Computed values

Formula & Case & Theory & r$_{min}$(Pd–O), charge state q = -2 [Å] & off-center displacement of Pd (charge state -2) [Å] & r$_{min}$(Pd–O), charge state q = -3 [Å] & off-center displacement of Pd (charge state -3) [Å] & r$_{min}$(Pd–O), charge state q = -4 [Å] & off-center displacement of Pd (charge state -4) [Å] \\
\hline
ferroelectric LiNbO$_{3}$ & substitutional Pd impurity at the Nb site & HSE06 hybrid DFT & 2.00 & 0.16 & 2.15 & 0.14 & 2.13 & 0.09 \\